Task: estimate the r2SCAN result for Sn2Mg2Ba (I4/mmm).
Answer: average interband dielectric loss factor ε″ over the 800–2500 nm band 13

Q: What does r2SCAN give for Ir2La4S (C2/m)?
A: The average interband dielectric loss factor ε″ over the 800–2500 nm band is 23.

Q: What does r2SCAN give for Ni6WSb (Pmm2)?
A: The average interband dielectric loss factor ε″ over the 800–2500 nm band is 40.

Q: What does r2SCAN+rVV10 give for Ag4Sn3Te8 (R-3m)?
A: The average interband dielectric loss factor ε″ over the 800–2500 nm band is 12.

Task: estimate the r2SCAN result for TaVFe2 (P4/mmm).
Answer: average interband dielectric loss factor ε″ over the 800–2500 nm band 47

Q: What does r2SCAN+rVV10 give for RuAuTe4 (P2/m)?
A: The average interband dielectric loss factor ε″ over the 800–2500 nm band is 25.

Task: estimate the r2SCAN result for SnTiHfC (P-3m1).
Answer: average interband dielectric loss factor ε″ over the 800–2500 nm band 24

Q: What does r2SCAN give for BiAl2Pd9 (P4/mmm)?
A: The average interband dielectric loss factor ε″ over the 800–2500 nm band is 42.

Q: What does r2SCAN give for LaY4Al2 (R-3m)?
A: The average interband dielectric loss factor ε″ over the 800–2500 nm band is 34.

Task: estimate the r2SCAN result for V2CoIr2CuAl2 (P-4m2).
Answer: average interband dielectric loss factor ε″ over the 800–2500 nm band 33

Q: What does r2SCAN give for TlPd5As (P4/mmm)?
A: The average interband dielectric loss factor ε″ over the 800–2500 nm band is 47.

Q: What does r2SCAN give for ScMgHf2N (P4/mmm)?
A: The average interband dielectric loss factor ε″ over the 800–2500 nm band is 16.

Q: What does r2SCAN give for NiTc3P4 (Pm)?
A: The average interband dielectric loss factor ε″ over the 800–2500 nm band is 21.

Q: What does r2SCAN give for Zr5Pb3As (P63/mcm)?
A: The average interband dielectric loss factor ε″ over the 800–2500 nm band is 27.

Task: estimate the r2SCAN result for GaIn3IrSr (Pmma).
Answer: average interband dielectric loss factor ε″ over the 800–2500 nm band 14

Q: What does r2SCAN give for YV2Ge2 (I4/mmm)?
A: The average interband dielectric loss factor ε″ over the 800–2500 nm band is 25.

Q: What does r2SCAN give for Al2Zn2MgBa (P-3m1)?
A: The average interband dielectric loss factor ε″ over the 800–2500 nm band is 23.

Task: estimate the r2SCAN result for Al2GaCuRh2Hf3 (Amm2).
Answer: average interband dielectric loss factor ε″ over the 800–2500 nm band 30

Q: What does r2SCAN give for AlRh5Ca2B2 (P4/mbm)?
A: The average interband dielectric loss factor ε″ over the 800–2500 nm band is 30.

Task: estimate the r2SCAN result for Ca2Zn3Ga4Sn (P-4m2).
Answer: average interband dielectric loss factor ε″ over the 800–2500 nm band 23

Q: What does r2SCAN give for Tc3Ta2Zr (P4/mmm)?
A: The average interband dielectric loss factor ε″ over the 800–2500 nm band is 14.

Task: estimate the r2SCAN result for AlPd12Sb3 (P4/mmm).
Answer: average interband dielectric loss factor ε″ over the 800–2500 nm band 36

Task: estimate the r2SCAN result for Ga2Ag9Mg (P4/mmm).
Answer: average interband dielectric loss factor ε″ over the 800–2500 nm band 35

Task: estimate the r2SCAN result for GaPt9Zr2 (P4/mmm).
Answer: average interband dielectric loss factor ε″ over the 800–2500 nm band 26

Q: What does r2SCAN give for MgPd2Zn3 (C2/m)?
A: The average interband dielectric loss factor ε″ over the 800–2500 nm band is 49.

Task: estimate the r2SCAN result for Sn3ZnZr5 (P63/mcm).
Answer: average interband dielectric loss factor ε″ over the 800–2500 nm band 25

Q: What does r2SCAN give for PbAl3Ga2Ba5 (P-6m2)?
A: The average interband dielectric loss factor ε″ over the 800–2500 nm band is 21.

Q: What does r2SCAN give for Ag2Pd6Ge (P-62m)?
A: The average interband dielectric loss factor ε″ over the 800–2500 nm band is 39.

Q: What does r2SCAN give for BiSn3Pd12 (P4/mmm)?
A: The average interband dielectric loss factor ε″ over the 800–2500 nm band is 45.

Q: What does r2SCAN give for Cu2Pd8Te (C2/m)?
A: The average interband dielectric loss factor ε″ over the 800–2500 nm band is 51.

Task: estimate the r2SCAN result for Ca2IrAu (P4/mmm).
Answer: average interband dielectric loss factor ε″ over the 800–2500 nm band 33

Task: estimate the r2SCAN result for Rh2SiAs (Pmn21).
Answer: average interband dielectric loss factor ε″ over the 800–2500 nm band 8.8